gamma-AlTi (space group P4/mmm, tetragonal) | DFT (PBE) | c-axis resistivity–mean free path product 10.64 10⁻¹⁶ Ω m² | enthalpy of mixing ΔH_mix with respect to pure Fm-3m aluminum and Fm-3m titanium -437.0 meV/atom
AlB2-type TiB2 (space group P6/mmm, hexagonal) | DFT (PBE) | c-axis resistivity–mean free path product 28.82 10⁻¹⁶ Ω m²